Simulation summary

We ran rVV10 on CaNi3Si6Sr2 in C2/m (remark: doubtful: it includes the strain energy of another functional's geometry) and found that its enthalpy of mixing ΔH_mix from the R-3m end members SrNiSi2 and CaNiSi2 is 5.062 meV atom⁻¹.

We ran GGA-PBEsol on CuHf2Ta in P4/mmm (remark: without LO-TO splitting) and found that its ω_max(Γ) is 176 cm⁻¹.